At the RPBE ΔSCF on r²SCAN+rVV10 geometries level, a surface Co atom (bonded to H and 7 Si, and to C of the adsorbate; 0.4 Å below the adsorbate-free surface's top heavy atom) beside reacted InMe3 (split into CH3In (on Co and Si), CH3 (on Co and Si) and CH3 (on Si)) on CoSi2(111) without adsorbates, its outer trilayer consisting of one Co plane between two Si planes (coverage 0.91 per nm²) (remark: its lab check passed, but had no case like this; its calibration, in a metal, may not carry over; other products may be lower) shows a Co 2p3/2 binding energy (referenced to the Fermi level, calibrated to one measured line) of 778.44 eV.

According to transition-state theory on PBE0-D3(BJ) on r²SCAN+rVV10 geometries, one N2 molecule in amorphous phase of As2Se3 (remark: not checked against measurements; a learned potential made the glass; uncertain by an order of magnitude or more; a real film may be far more permeable; in some cells one of the path's saddles is unconfirmed, so the barrier may be too low, or a lower path may be missing, or the top is approximate, as no saddle converged, or what the saddle joins is unconfirmed, or the barrier is only a lower bound for its path) has a base-10 logarithm of the dilute-gas permeability P in mol/(m s Pa) at 25 °C, median across 5 cells of -29.8, a base-10 logarithm of the dilute-gas permeability P in mol/(m s Pa) at 200 °C, median across 5 cells of -24.1 and a base-10 logarithm of the dilute-gas permeability P in mol/(m s Pa) at 400 °C, median across 5 cells of -21.2.

According to ωB97M-V/C-PCM//B3LYP-D4, the aqueous-phase scission of the Si-O linkage by HF with H3O⁺ in the Si(CH3)F2-OSiH3 cluster representing a low-κ organosilicate dielectric (3 further explicit waters, etchant at 1 mol/L, its parts already together, associative path) (remark: this method missed its lab check) has a Gibbs energy of activation at 25 °C taken as the largest increase from the reactants or any preceding minimum of 84.2 kJ mol⁻¹ and a decadic logarithm of the Eyring–Polanyi rate per bond in s⁻¹ at 25 °C with the pre-formed etchant complex at 1 mol dm⁻³ of -2.0.

According to r²SCAN ΔSCF on HSE06 geometries, an added Cl atom (bonded to 1 Zn at 2.43 Å and 2 In at 2.72 to 2.75 Å; 2.5 Å into the amorphous InGaZnO4 from the interface) at an O vacancy with added Cl (charge +1; 2.5 Å into the amorphous InGaZnO4 from the interface) in a stack of a-SiO2/a-InGaZnO4 stack (remark: atoms' shifts narrowly missed their lab check; one small model of the interface; includes a wider rearrangement of the stack) has a Cl 2p3/2 photoelectron binding energy E_b (from the a-InGaZnO4 valence-band top, scale anchored to one experimental line) of 197.60 eV.

At the r²SCAN with a full core hole level, the O atom (of those within 4 Å) whose 1s level changes most at an O vacancy (charge +2) in amorphous Ga-Zn-O with Ga:Zn = 1:1 (remark: such values missed their lab check; a learned potential made the glass; most sites include a lasting rearrangement of the glass) shows an E_onset(defect) − E_onset(defect-free) for the O K edge of the same atom, averaged over 36 sites of 0.01 eV, an edge-onset shift ΔE in the O K-edge absorption spectrum versus the same atom in the defect-free host, lowest of 36 sites of -0.98 eV, a change in onset energy of an atom's O K-edge absorption on introducing the defect, highest of 36 sites of 1.18 eV, a standard deviation (1σ) of the O K-edge absorption onset shift over 36 sites of 0.51 eV, a mean shift of the O K-edge absorption onset for the 12 sites coordinated by 2 Ga and 1 Zn, relative to the same atom in the defect-free structure of -0.03 eV and a mean shift of the O K-edge absorption onset for the 3 sites coordinated by 2 Ga and 2 Zn, relative to the same atom in the defect-free structure of 0.32 eV.

At the rev-vdW-DF2 level, CNH2 adsorbed on Al/Cu-terminated θ-CuAl2(101) shows a sum of net atomic Bader charges over the adsorbate of -2.08 e, a ΔΦ_ads at an area of 1.41 nm² per adsorbate of -0.39 eV and a highest-frequency harmonic mode of the adsorbate of 3334 cm⁻¹.

At the r²SCAN level, O on P's site at the P core of the perfect 60° dislocation in InP in F-43m (Burgers vector 1/2⟨110⟩, line along ⟨110⟩, glide plane (111), core structure: glide set, with a 5/7 ring and a single period, one defect per 16.7 Å of line) (remark: this method missed its lab check in Si; includes the potential of a charged line, which depends on the cell) shows an E_b to the dislocation (E_b > 0 attractive), E_F − E_VBM = 0.53 eV of 1.71 eV and an E_b to the dislocation (E_b > 0 attractive), E_F − E_VBM = 0.89 eV of 1.69 eV.

According to r²SCAN ΔSCF on r²SCAN+rVV10 geometries, an N atom (in C4H13N2Si; bonded to 2 C and Si) of the adsorbed product of the step O-H* + SiH(NMe2)3 → O-SiH(NMe2)2* + HNMe2 on surface-hydroxylated m-ZrO2(-111) (4.5 OH_br/nm²) (coverage 0.75 per nm²) (remark: its lab check passed, but had no case like this; the product may have lower forms) has an E_B(N 1s) (adsorbate-free surface E_vac = 0, calibrated to one experimental line) of 403.57 eV.

At the PBEsol on r²SCAN geometries level, Cd_Zr in Zr (zirconium) in P6_3/mmc, No. 194 (remark: not checked against measurements) shows a dissolution energy of Cd, referenced to bulk Cd of -0.22 eV.

At the rev-vdW-DF2 on r²SCAN+rVV10 geometries level, one Mn atom on free-standing pristine monolayer 1H-WSe2, at 4% biaxial tension (remark: the same calculation in r2SCAN+rVV10 missed its lab check) shows an E_sheet + E_free atom − E_sheet+atom at the most stable site of 1.81 eV and a transition-state energy for penetration relative to the free atom of -0.19 eV.

According to r²SCAN+rVV10, Pca2₁ Hf0.25Zr0.75O2 with 6.25% Ga on cation sites, compensated by vacancies on 1.56% of O sites (stress-free, one quasi-random Zr23Hf7Ga2O63 cell, uniform polarization reversal with oxygen crossing the cation planes, through Pbcm) has a mean anion displacement relative to the cations of 0.759 angstrom and a path-averaged dynamical charge of the anion of -2.01 e.

At the r²SCAN+rVV10//rev-vdW-DF2 level, Rh(CH2CHCH2)(CO)2(ad) → Rh(CH2CHCH)(CO)2(ad) + H(ad) on Al/Rh-terminated RhAl(110) precovered with 15.8 × 10¹⁴ Rh atoms/cm² (1.01 nm² cell) (remark: the same calculation in rev-vdW-DF2 missed its lab check on clean surfaces' barriers; it may split as it lands) shows a transition-state energy relative to the adsorbed reactant of 0.19 eV.

At the r²SCAN level, an O atom (neighbours In at 2.01 Å (which has 5 O), In at 2.08 Å (6 O); 3.85 Å from the defect) at an O vacancy (charge +2; the missing O was bonded to 2 In and 1 Ga; nearest metals Ga at 1.3 Å, In at 2.4 Å, In at 2.5 Å, Zn at 2.9 Å and In at 3.3 Å) in amorphous multicomponent oxide with In, Ga and Zn cations in a mole ratio of 10:1:1 (remark: not checked against measurements; a learned potential made the glass; includes a lasting rearrangement of the glass; without the cell's charged background, about 0.2 eV higher per unit of positive charge; with the core hole its sign may differ) shows an initial-state chemical shift of the O 1s binding energy from its mean in the defect-free film of -0.86 eV and an O 1s binding energy shift without final-state effects, relative to the same atom in the absence of the defect of -0.74 eV.

According to PBEsol on rescaled r²SCAN geometries, cleavage on the (-201) plane of Ga2O3 (gallia) in C2/m, No. 12 (β-gallia-type structure, axes b < c < a, β = 104°, cut between atomic planes 1.07 Å apart, with Ga outermost on both sides) (remark: not checked against measurements) has a sum of the unrelaxed surface energies of the two cleavage faces (γ_1 + γ_2) of 4.62 J m⁻² and a rigid-block cohesive strength estimated at the separation of maximum traction in r2SCAN of 33.0 GPa.

According to transition-state theory with Eckart tunneling on ωB97M-V//ωB97X-D3(BJ), the gas-phase reaction MoCp2 + C6H5OH → MoH(OC6H5)Cp2 (second reactant: a molecular model of a phenolic hydroxyl; surface modeled: an oxidised carbon mask, or a resist) (remark: not checked against measurements; needs a change of spin, so may be far slower; another path, which needs no crossing of spins, may set the rate) has a log10 of the singlet-channel reaction efficiency k/k_coll at 100 °C in the high-pressure limit of -12.5, a log10 of the singlet-channel reaction efficiency k/k_coll at 200 °C in the high-pressure limit of -11.4, a log10 of the singlet-channel reaction efficiency k/k_coll at 300 °C in the high-pressure limit of -10.6 and a log10 of the singlet-channel reaction efficiency k/k_coll at 400 °C in the high-pressure limit of -10.0.

At the GGA-PBEsol level, a 6-atom Pt cluster on θ-TaN(0001), with a full layer of NH in the places of the next N (lowest form found, unreacted with the surface) (remark: the same calculation in r2SCAN+rVV10 missed its lab check; a larger cell may hold a lower, longer shape; rests on an intact structure that is metastable against reacting with the surface; the program warned about an electronic state; an idealized termination) shows an energy released per atom on forming the adsorbed cluster from free gas-phase atoms (positive if exothermic) of 4.16 eV.